Simulation summary

| crystal | symmetry | system | experimental value | method | remark | result |
|---|---|---|---|---|---|---|
| tetragonal CuSnO2 | P4mm | - | - | rev-vdW-DF2 | - | E_f -1.0 eV per atom |
| SnSi3Ge4 | P3m1 | Mn substituting for Si (next to 3 Ge and 1 Si), 1 in 12 | - | GGA-PBE | - | lattice parameter along the a axis 4.066 angstrom; cell length c 13.37 angstrom; avg. dopant–NN distance (4 neighbors) 2.435 angstrom; per-atom volume change ΔV/V0 0.255 % |
| HfTiO4 | P21/m | - | - | SevenNet-l3i5 (machine-learned potential) | - | cell volume per atom 12 Å^3/atom |
| cubic Hf3TaC4 | P-43m | - | - | PET-MAD-S 1.6 (machine-learned potential) | - | cell volume per atom 15 Å^3/atom |
| hexagonal Ni2PAs | P-6m2 | - | - | LDA | - | E_f -0.4 eV per atom |
| L12 Pt3Mn | Pm-3m | (111) slab, film 11.3 angstroms in thickness | - | r²SCAN | - | work function Φ 5.1 eV |
| ilmenite NaBiO3 | R-3 | (11-20) surface, 5.6 Å film | - | SevenNet-0 (machine-learned potential) | - | γ_surf 0.7 J/m2 |
| monoclinic TaSSe | P21/m | - | - | rev-vdW-DF2 | doubtful: it includes the strain energy of another functional's geometry | E_f -1.0 eV per atom |
| triclinic Ga3As2Bi | P1 | - | - | GGA-PBE | - | lattice parameter along the a axis 4.227 angstrom; unit-cell parameter b 7.366 angstrom; cell length c 11.18 angstrom |
| rhombohedral Pb4SnS2Te3 | R-3m | - | - | MACE-MPA-0 (machine-learned potential) | - | arithmetic mean of the Voigt and Reuss shear moduli 21.21 GPa; modulus of elasticity (Hill average) 54.39 GPa; C11 70.05 GPa; C12 24.99 GPa; C13 32.77 GPa; C33 54.35 GPa |
| rhombohedral In4AlP3As2 | R3m | - | - | GGA-PBEsol | - | conduction-band effective mass 0.04 mₑ |
| rhombohedral Li2TaNbO6 | R3 | point defect W_{Nb}, substituted fraction x = 1/4 | - | GGA-PBEsol | - | net magnetic moment of the simulation cell (spin only) 0.998 μB |
| orthorhombic Ta2AsP | Imm2 | (100) slab, film 8.4 angstroms in thickness | - | GGA-PBEsol | - | work function Φ 4.8 eV |
| SbVTe3Se | - | 2D form | - | GGA-PBE | doubtful | work function Φ 5.0 eV |
| trigonal GeSSe | P3m1 | 2D form, 4L | - | TPSS | doubtful | ionization potential (IP) 6.0 eV |
| InGa2PSb2 | I-4m2 | (100) surface, 4.3 Å film | - | PBEsol+D3(BJ) | - | calculated direct gap Eg,dir 0.417 eV |
| wurtzite InAs | P63mc | - | InAs (F-43m): formation enthalpy = -58.6 kJ/mol (298 K) | GGA-PBEsol | - | E_f -0.2 eV per atom |
| T2-MgAl2C2 | - | (10-11) slab, film 5.2 angstroms in thickness | - | GGA-PBE | - | EA 2.4 eV |
| orthorhombic HInO2 | Pmn21 | (100) slab, film 10.0 angstroms in thickness | - | r²SCAN | - | γ_surf 1.4 J/m2 |
| trigonal CoZnTe2 | P-3m1 | - | - | SevenNet-l3i5 (machine-learned potential) | - | arithmetic mean of the Voigt and Reuss shear moduli 24.00 GPa; modulus of elasticity (Hill average) 64.19 GPa; C11 111.1 GPa; C12 51.46 GPa; C13 49.06 GPa; C33 80.11 GPa |
| demicheleite-(Cl) (BiSCl) | Pnma | neutral S-on-Cl antisite, 24-atom cell, from the pure elements | - | PBE+D3(BJ) | - | E_f 2.3 eV |
| rhombohedral ScGaBiAlO6 | R3 | - | - | GGA-PBEsol | - | calculated band gap 2.9 eV |
| orthorhombic HfZrTiN3 | Imm2 | (010) slab, film 6.7 angstroms in thickness | - | GGA-PBE | - | work function Φ 2.2 eV |
| trigonal Nb3VC2N2 | P3m1 | - | - | SevenNet-l3i5 (machine-learned potential) | - | C44 83.06 GPa; Poisson's ratio νH in the Hill approximation 0.330 |